DFT results

Calculations on La2Pt2In [P4/mbm] with DFT-r2SCAN yield a cell volume per atom of 24.8 Å³/atom.
Calculations on Ga4Al3N3P4 [Cm] with PBE0-1/3 yield a theoretical largest spacing between adjacent energy levels near the Fermi level of 1.127 eV and a theoretical gap between the highest occupied and lowest unoccupied levels of 1.127 eV.
With DFT-PBEsol, we obtain for the (111) surface of PdZn3 [Pm-3m] (6.6 Å film) a surface energy per unit area of 1.10 J m-2.
With DFT-r2SCAN, we obtain for LaYPdCu [F-43m] a lattice parameter a of 7.159 Å.
Calculations on Nb substituting for Ti (Nb_Ti) in Ti2RhPtGa2 [P-6m2] (16.7% Nb doping) with N12 yield a density of states within about 0.4 eV of the Fermi energy of 0.572 states/eV per atom.
With DFT-r2SCAN, we obtain for an atomically thin sheet of ordered PtS0.75Se1.25 (remark: doubtful) an IP of 5.88 eV.
Calculations on Fe substituting for Ni in BaNiGa2 [Cmcm] (1 in 8) with DFT-PBEsol (remark: doubtful) yield a net μ_spin per cell of 1.625 μB.
Calculations on Li4SnO4 [Cmcm] with DFT-PBEsol yield an average electronic part of the relative permittivity of 3.358 and a polarization-averaged long-wavelength refractive index of 1.833.
Calculations on Cl substituting for Se (Cl_Se) in Zn7S4Se3 [R3] (1 in every 6 substituted) with DFT-r2SCAN yield a substitutional energy of 1.68 eV.
With HSE03, we obtain for a (1 0 1)-oriented surface of Pt4GaSn [P4/mmm] (13.7 Å thick layer) a work function Φ of 4.54 eV.
With PET-MAD-S 1.6 (machine-learned potential), we obtain for ordered InP0.5As0.5 [P-6m2] a VRH shear modulus G of 14.44 GPa, an E_Hill of 40.57 GPa, a stiffness matrix element C11 of 99.99 GPa, a stiffness matrix element C12 of 57.04 GPa, a stiffness matrix element C13 of 49.66 GPa and a stiffness matrix element C33 of 125.1 GPa.
With HSE03, we obtain for a (0 1 0)-oriented surface of Hg2ZnSeTe2 [Cm] (6.6 Å thick layer) an IP of 5.55 eV.
Calculations on Sc2IrNiPt2 [C2/m] with DFT-PBEsol yield a polycrystalline shear wave velocity of 2.637 km/s and a Debye temperature Θ_D from the average sound velocity of 349.5 K.
Calculations on a neutral Te-on-S antisite (site 3 of 7) in Ta2W2S7Te [P3m1] (36-atom cell, from the pure elements) with rVV10 yield a formation enthalpy of 1.34 eV.
With MACE-MPA-0 (machine-learned potential), we obtain for ZrNi2Cu [I4/mmm] a stiffness matrix element C44 of 91.12 GPa, a Hill-averaged Poisson ratio of 0.325, a speed of sound (longitudinal, polycrystalline) of 5.396 km/s, a polycrystalline shear wave velocity of 2.750 km/s and a Debye temperature Θ_D from the average sound velocity of 382.7 K.
Calculations on neutral antisite Ga on the P sublattice (Ga_P) in ordered GaP0.2Sb0.8 [I-4] (supercell size: 40 atoms, reference: pure elements) with PET-OMat-S (machine-learned potential) yield a formation enthalpy of 1.41 eV.